With r²SCAN, we obtain for an O atom (bonded to 2 In and 1 Ga; to 2 In, 1 Ga and 1 Zn without the defect; 3.48 Å from the defect) at an O vacancy (charge 0; the missing O was bonded to 1 Ga and 2 Zn; nearest metals Zn at 1.4 Å, Zn at 1.6 Å, Ga at 1.6 Å, Zn at 3.5 Å and Ga at 3.6 Å) in low-density non-crystalline InGaZnO<sub>4</sub> (mass density 5.24 g/cm³) (remark: not checked against measurements; a learned potential made the glass; with the core hole its sign may differ) an initial-state O 1s core-level shift (CLS) from the mean O binding energy in the defect-free film of 0.08 eV and an O 1s binding energy shift without final-state effects, relative to the same atom in the absence of the defect of -0.12 eV.